{"compound": "the reaction Si3H8* → SiH3SiHSiH3* + H* on Si-terminated tetragonal MoSi2(112) precovered with 12.1 O per nm²", "system": "1.24 nm² cell", "method": "RPBE//rev-vdW-DF2", "remark": "not checked against measurements; the surface itself rearranges; the layer has a lower arrangement that the search missed; may include a further rebuilding of the surface", "reaction energy (each species adsorbed separately) [eV]": -0.08}
{"compound": "the reaction SiHI* → SiH* + I* on Si-terminated IrSi(011) (axes b < a < c)", "method": "optB88-vdW//rev-vdW-DF2", "remark": "not checked against measurements", "reaction energy (each species adsorbed separately) [eV]": 0.09}